Within r2SCAN+rVV10, RuCp2 adsorbed on α-cristobalite SiO2(101) with 4.9 Si-H per nm² (associative (non-dissociative) adsorption at 0.61 nm⁻²) (remark: not checked against measurements) is found to have an adsorption energy, defined as E(adsorbate/surface) − E(surface) − E(free adsorbate) of -0.46 eV. Within HISS + one-dimensional multiphonon theory with HSE06 coupling, an oxygen divacancy (Va_O–Va_O) in monoclinic HfO2 (#14) (at O sites with 4 Hf neighbors (average 2.20 Å) and 4 Hf neighbors (average 2.20 Å), spin moment 0 μB in the -2 charge state and 1 μB in the -3 charge state) (remark: the spin is unsure; a lower electronic state was found; such values missed their lab check badly, and real capture can be far faster) is found to have a σn (direct multiphonon, 300 K, q = -2) of 1.3e-18 cm². Within RPBE//rev-vdW-DF2, the reaction TiCl4* → TiCl3* + Cl* on Al-terminated γ-TiAl(110) precovered with 3.7 CH3CH(CH2)CH3 per nm² (1.37 nm² cell) (remark: the barrier may be too high, as the path starts above the reactants' lowest state; the surface itself rearranges; the layer rearranges into a higher form than its reference, and a lower one may exist; may include a further rebuilding of the surface; any barrier to entering the layer is left out) is found to have a transition-state energy referenced to the vapor-phase reactant of 1.85 eV. A Si atom (bonded to 1 F at 1.58 Å, 2 O at 1.64 to 1.65 Å and 1 N at 1.75 Å; bonded to the added F; 2.4 Å into the amorphous Si4O5N2 from the interface) at an O vacancy with added F (charge 0; spin moment 1 μB; 2.1 Å into the amorphous Si4O5N2 from the interface) in a stack of Si4O5N2 on Si(001) was studied in HSE06 (remark: one small model of the interface), where its ground-state intrinsic atomic orbital (IAO) charge on the silicon atom equals 1.81 e. the reaction AlBrI2* → AlI2* + Br* on Al-terminated D023-ZrAl3(110) was studied in RPBE//rev-vdW-DF2, where its activation energy from the adsorbed reactant equals 0.02 eV and its transition-state energy referenced to the vapor-phase reactant equals -1.54 eV. Within HSE06 ΔSCF on r2SCAN+rVV10 geometries, a C atom (bonded to 3 H and Pt; one of 3 alike) of intact adsorbed Pt(MeCp)Me3 on a-InGaZnO4 (6.9 OH/nm²) (adsorbed at an areal density of 0.86/nm²) (remark: not checked against measurements; one small patch, and a learned potential made the glass; the surface is metastable, as it has a lower form; partly dissociated, with a bond stretched by over 18%; a bond of the surface opens) is found to have a core-level C 1s binding-energy shift (relative to C bonded to 3 H and Pt in gaseous Pt(MeCp)Me3) of -0.37 eV. wurtzite-type AlN with zinc substituted on 8.33% and titanium on 8.33% of the cation sites ((0001)-oriented film at +1% epitaxial strain, biaxial, one Al40Zn4Ti4N48 special quasirandom structure, uniform switching through the hexagonal layered (h-BN-type) phase) was studied in r2SCAN+rVV10, where its mean anion displacement between the two polarization states, relative to the cations equals 1.117 Å and its effective anion charge averaged over the switching path equals -3.02 e. the acetic acid-assisted hydrolysis of the Si-N bond of SiF3-N(SiH3)2 (a cluster model of silicon nitride) in aqueous solution (extra explicit waters: 3, etchant: 1 M, mechanism: associative) was studied in r2SCAN-D4/SMD//B3LYP-D4 (remark: this method missed its lab check), where its fourth transition-state free energy with respect to infinitely separated reactants (silicon–nitrogen bond cleavage, 25 °C) equals 7.0 kJ/mol and its ΔG of the product complex vs. separated reactants (25 °C) equals -17.4 kJ/mol. An ordered monolayer of the phosphonic acid C18H39O3P (R-PO(OH)2 → RPO3H* + ½ H2, R = octadecyl) on pristine (110) facet of Nb (Γ = 4.34 molecules nm⁻², 1/cell) was studied in r2SCAN+rVV10 on rev-vdW-DF2 geometries (remark: this kind of calculation missed its lab check; such changes were mostly too negative), where its Φ_coated − Φ_uncoated equals -2.49 eV. An O atom (bonded to 1 In, 1 Ga and 1 Zn; 3.48 Å from the defect) at an O vacancy holding one H (charge -1; as H on metal; the missing O was bonded to 3 In; nearest metals In at 1.9 Å, In at 2.2 Å, In at 2.2 Å, Zn at 3.5 Å and Zn at 3.5 Å) in non-crystalline In–Ga–Zn oxide with [In]:[Ga]:[Zn] = 3:1:2 was studied in r2SCAN (remark: not checked against measurements; a learned potential made the glass; it may ionize in a larger cell; metals trap two of the electrons, and in HSE06 such forms are almost never as stable as charge +1; includes a lasting rearrangement of the glass; without the cell's charged background, about 0.2 eV higher per unit of positive charge; with the core hole its sign may differ), where its initial-state O 1s core-level shift (CLS) from the mean O binding energy in the defect-free film equals -0.20 eV and its initial-state chemical shift of the O 1s XPS binding energy from the same atom's defect-free value equals 0.09 eV. the Pd_Ru defect 0.7 Å below the Ru(10-10) surface was studied in r2SCAN+rVV10 on rescaled rev-vdW-DF2 geometries (remark: the same calculation in rev-vdW-DF2 missed its lab check on pure metals), where its E_sub (Pd replacing Ru, solid Pd and Ru as references) equals 0.09 eV and its segregation energy ΔE_seg referenced to a like site 4.6 Å beneath the surface (negative values favour this site) equals -0.40 eV. Within r2SCAN+rVV10, the reaction H2 → H* + H* (dissociative adsorption) on bare cubic TaN(100), distorted (in-plane supercell area 1.54 nm²) (remark: this method missed its lab check on barriers; its electronic state is in doubt; other bonds change too; the ideal slab's distortion is peculiar to this cell) is found to have an activation energy from the adsorbed state of 0.32 eV, a saddle-point energy relative to the separated reactants of 0.11 eV, a ΔE‡_rev of 1.29 eV and an overall activation energy, largest rise from any state to a later one of 0.32 eV. gaseous SnCl2(OtBu) (name: (tert-butoxo)dichlorotin) was studied in binary-encounter-Bethe (BEB) theory on G0W0 levels//ωB97X-D3(BJ) (remark: not checked against measurements), where its total electron-impact ionization cross section Q_ion(10 eV) equals 0.0650 Å², its total electron-impact ionization cross section Q_ion(12 eV) equals 0.517 Å², its total electron-impact ionization cross section Q_ion(15 eV) equals 3.16 Å², its total electron-impact ionization cross section Q_ion(20 eV) equals 8.76 Å², its total electron-impact ionization cross section Q_ion(30 eV) equals 16.5 Å² and its total electron-impact ionization cross section Q_ion(50 eV) equals 22.6 Å². Os incorporated on the Mg sublattice (Os_Mg) in MgO (#225) (charge -1, spin 1/2, about D4h symmetry, nucleus: O with 5 Mg at 1.90 to 2.07 Å and 1 Os at 2.43 Å, 2.43 Å from the atom with the most spin, mean of 2 alike) was studied in HSE06, where its ¹⁷O isotropic hyperfine coupling constant equals -146 MHz, its anisotropic ¹⁷O hyperfine coupling constant b (A∥ = a + 2b) equals -16.5 MHz, its e²qQ/h for ¹⁷O equals -0.33 MHz, its asymmetry of the EFG tensor equals 0.00, its N↑ − N↓ in the atom's Voronoi cell equals 0.119 electrons and its net s-electron spin within the atom's projector augmented-wave sphere equals 0.016 electrons. Within r2SCAN+rVV10, a single indium adatom on bare WC(0001) ending in W (remark: this method missed its lab check on metal adatoms) is found to have a ΔE_ads from the free atom (negative = exothermic) of -3.014 eV. Within HSE06 on r2SCAN geometries, an O atom (bonded to 1 In, 1 Ga and 1 Zn; 3.02 Å from the defect) at an O vacancy holding one H (charge -1; as H on metal; the missing O was bonded to 2 In, 1 Ga and 1 Zn; nearest metals Ga at 1.6 Å, In at 2.1 Å, In at 2.2 Å, Zn at 2.9 Å and Zn at 3.0 Å) in non-crystalline In–Ga–Zn oxide with [In]:[Ga]:[Zn] = 3:2:1 (remark: such values missed their lab check; a learned potential made the glass; it may ionize in a larger cell; metals trap two of the electrons, and in HSE06 such forms are almost never as stable as charge +1) is found to have a ¹⁷O quadrupolar coupling constant C_Q of 4.47 MHz. A free-standing 0.8 nm thick (100) film of AuAl2 (Fm-3m) (5 atomic layers, both faces Al-terminated) was studied in PBEsol on rescaled r2SCAN geometries (remark: this method missed its lab check on elements' work functions), where its Φ equals 4.30 eV. A Si dangling bond (backed by two Si and one Ge, a centre of the Pb family) with added Br near the interface of SiO2 on strained Si0.75Ge0.25(001), lattice-matched in-plane to Si (within Si0.75Ge0.25, 0.9 Å from interface no. 1) was studied in HSE06 (remark: one site in one model; shallow levels aren't counted; a lower structure may be missing), where its stable charge state across the Si0.75Ge0.25 band gap equals 0.00 e. Within r2SCAN with HSE06 band edges, a Si interstitial defect (Si_i) in MgZn7Se8 (#216) (ordered alloy, under the most favorable growth conditions for the defect, Δμ_Si = 0 eV relative to the elemental phase) (remark: a lower state may be missing; the guest may have taken a host atom's site; an unsure finite-size correction; not checked against measurements) is found to have a defect formation energy ΔHD,q (q = +4, EF = EV) of -0.27 eV. Within HSE06, Mg incorporated on the Hf sublattice neighboring Ti incorporated on the Hf sublattice (Mg_Hf–Ti_Hf) in HfZrO4 (#7) (polar orthorhombic phase, Hf and Zr in alternate (001) planes, charge -1, spin 1/2, about C1 symmetry, nucleus: Mg with 6 O at 2.08 to 2.34 Å, part of the defect, 2.1 Å from the atom with the most spin) (remark: this charge is never the stable one) is found to have a ²⁵Mg quadrupolar coupling constant CQ of 4.59 MHz, an asymmetry of the EFG tensor of 0.23, a N↑ − N↓ in the atom's Voronoi cell of -0.005 electrons, a net s-electron spin within the atom's projector augmented-wave sphere of -0.001 electrons and a Np↑ − Np↓ in the atom's PAW sphere of -0.001 electrons. Within RPBE on rescaled r2SCAN geometries, Mn on one Co site paired with F displaced from the center of a second, vacant Co site in Co (#225) (2.05 Å pair in a 108-site cell, parent sites 2.48 Å apart, 2 host atoms common to both first shells, F–Co coordination number 2) (remark: the same calculation in r2SCAN missed its lab check on indium's pairs in Cu and Ag; may include binding to the vacancy beside F) is found to have a binding energy (positive for attraction) of 0.276 eV. Al(C2H5)3 adsorbed on Al/Ni-terminated NiAl(110) precovered with 2.4 acac per nm² (1.64 nm² cell, acac: acetylacetonate) was studied in optB88-vdW//rev-vdW-DF2 (remark: the same calculation in rev-vdW-DF2 missed its lab check on clean surfaces; the clean surface's cell may differ in width; it binds differently on the clean surface), where its change in adsorbate binding energy from the clean surface (positive = weakened, negative = strengthened) equals 0.50 eV. Within ωB97X-D3(BJ), the reaction of WCl5 with H2O2 to form W(OOH)Cl4 and HCl in the gas phase is found to have a distance between the newly bonded W and O atoms in the first product of 1.91 Å, a Mayer bond order of the new W-O bond in the first product of 1.36, a Hirshfeld atomic charge of tungsten in product 1 of 0.54 e, a H–Cl internuclear separation for the new bond in the second-listed product of 1.28 Å and a Mayer bond order of the second product's new hydrogen–chlorine bond of 0.99. the oxidative addition reaction RuCl2(CO)2 + N2H4 → Ru(NH2)2Cl2(CO)2 in the gas phase was studied in ωB97X-D3(BJ) (remark: spin-contaminated), where its molar entropy of the transition structure for elementary step 2 of 2 on the singlet PES relative to the separated reactants (298 K, 1 bar) equals -175.2 J/(mol K) and its ΔZPE‡ relative to separated reactants (singlet path, step 2 of 2) equals -4.4 kJ/mol.